Q: What does r2SCAN+rVV10 give for ScZr₃ (P6₃/mmc)?
A: The density is 5.67 g/cm³, the energy above competing phases is 9 meV/atom, the cohesive energy is 5.55 eV/atom and the states at Fermi level is 0.70 per eV per atom.

Q: What does r²SCAN give for Nb₁₁W₅ (Pm3̄m)?
A: The density is 11.70 g/cm³, the energy above competing phases is 18 meV/atom, the cohesive energy is 6.93 eV/atom and the states at Fermi level is 1.00 per eV per atom.

Task: estimate the r²SCAN result for CaTeO₄ (P2/c).
Answer: density 4.89 g/cm³, energy above competing phases 32 meV/atom and cohesive energy 4.55 eV/atom

Task: estimate the r²SCAN result for TiRhAs (Pnma).
Answer: density 8.36 g/cm³, energy above competing phases 53 meV/atom, cohesive energy 5.28 eV/atom and states at Fermi level 0.14 per eV per atom

When Ho6FeSb2 (P-62m) is measured, the density is 9.019 g/cm³ (Fe2P type, X-ray density, powder XRD Rietveld).
Task: estimate the r²SCAN result for Ho₆FeSb₂ (P6̄2m).
Answer: density 8.96 g/cm³, energy above competing phases 2 meV/atom and states at Fermi level 0.79 per eV per atom

Q: What does r2SCAN+rVV10 give for ordered ZnTe₀.₅S₀.₅ (Cm)?
A: The density is 5.15 g/cm³, the energy above competing phases is 48 meV/atom and the cohesive energy is 2.94 eV/atom.

Task: estimate the r²SCAN result for Sc₂GaC MAX phase.
Answer: density 4.13 g/cm³, energy above competing phases 70 meV/atom, cohesive energy 5.25 eV/atom and states at Fermi level 0.56 per eV per atom

Q: What does B3LYP give for Cu₇MgP₈N₁₆ (I4̄) (NSP calculation)?
A: The density is 4.90 g/cm³.

Q: What does r²SCAN give for Zn₂SnGeP₄ (I4̄)?
A: The density is 4.36 g/cm³, the energy above competing phases is 7 meV/atom and the cohesive energy is 3.22 eV/atom.

Q: What does r2SCAN+rVV10 give for Mg₂HgCdS₄ (Pmn2₁)?
A: The density is 4.26 g/cm³, the energy above competing phases is 41 meV/atom and the cohesive energy is 3.32 eV/atom.

Task: estimate the r²SCAN result for LiIn₃As₂S₂ (P4̄m2).
Answer: density 4.59 g/cm³, energy above competing phases 25 meV/atom and cohesive energy 3.29 eV/atom

As measured, SrY2Se4 (Pnma) has a density of 5 g/cm³ (CaFe2O4 type, X-ray density).
Task: estimate the r2SCAN+rVV10 result for SrY₂Se₄ (Pnma).
Answer: density 5.01 g/cm³, energy above competing phases -34 meV/atom and cohesive energy 5.34 eV/atom